DFT results

* PtAl2 (space group Fm-3m), I trapped at a vacancy of Al: r2SCAN meta-GGA (remark: not checked against measurements; the lowest interstitial has a host atom off its site, which may take a high barrier to reach; in the undisturbed crystal it would dissolve less, bind to vacancies much more strongly and perhaps move faster) log₁₀(N_vac/N_host) for a trapped I fraction of 0.5 at T = 100 °C -20.8, log₁₀(N_vac/N_host) for a trapped I fraction of 0.5 at T = 400 °C -11.2, log₁₀(N_vac/N_host) for a trapped I fraction of 0.5 at T = 800 °C -6.8
* TiSi (space group Pnma), V_Si–I complex: RPBE on rescaled r2SCAN geometries (remark: not checked against measurements; the lowest interstitial has a host atom off its site, which may take a high barrier to reach; in the undisturbed crystal it would dissolve less, bind to vacancies much more strongly and perhaps move faster; the small cell strains the interstitial, raising its energy) log₁₀(N_vac/N_host) for a trapped I fraction of 0.5 at T = 100 °C -81.2, log₁₀(N_vac/N_host) for a trapped I fraction of 0.5 at T = 400 °C -44.9, log₁₀(N_vac/N_host) for a trapped I fraction of 0.5 at T = 800 °C -28.1
* IrAl (space group Pm-3m), V_Ir–I complex: r2SCAN+rVV10 on rescaled r2SCAN geometries (remark: not checked against measurements; the real crystal is probably full of vacancies, unlike this ideal one; the small cell strains the interstitial, raising its energy) log₁₀(N_vac/N_host) for a trapped I fraction of 0.5 at T = 100 °C -88.0, log₁₀(N_vac/N_host) for a trapped I fraction of 0.5 at T = 400 °C -48.7, log₁₀(N_vac/N_host) for a trapped I fraction of 0.5 at T = 800 °C -30.5
* Ni2Al3 (space group P-3m1), V_Ni–I complex: PBEsol on rescaled r2SCAN geometries (remark: not checked against measurements; the lowest interstitial has a host atom off its site, which may take a high barrier to reach; in the undisturbed crystal it would dissolve less, bind to vacancies much more strongly and perhaps move faster) log₁₀(N_vac/N_host) for a trapped I fraction of 0.5 at T = 100 °C -16.4, log₁₀(N_vac/N_host) for a trapped I fraction of 0.5 at T = 400 °C -9.1, log₁₀(N_vac/N_host) for a trapped I fraction of 0.5 at T = 800 °C -5.6